We ran MACE-MPA-0 (machine-learned potential) on SrCaSc2As2O2 in Pm and found that its wavenumber of the lowest-lying optical phonon at the Brillouin zone centre (negative if imaginary) is 51.35 1/cm.
When Ba2Ga2Al2Se5S3 in P1 is calculated with LDA (remark: doubtful: it includes the strain energy of another functional's geometry), the energy relative to the composition-weighted average of BaGaAlS4 and BaGaAlSe4 in their P4/nbm forms is 5.252 meV per atom.